First-principles data

AK13 run on monoclinic CsLi₂RbSe₄Sn (P2) finished: direction-averaged hole mass m_h (harmonic mean) = 1.892 m0
r²SCAN run on orthorhombic AlCdNO (Pmc2₁) finished: direction-averaged hole mass m_h (harmonic mean) = 1.070 m0